{"compound": "clean (100) surface of TiN", "system": "O atom (bonded to Ti of the surface) of reacted N2O (split into N2 (on Ti) and O (on Ti)), surface coverage 0.86 nm⁻²", "method": "r2SCAN+rVV10", "remark": "other products may be lower", "bond length O-Ti (to the surface) [Å]": 1.64, "height above the adsorbate-free surface's top heavy atom [Å]": 2.1}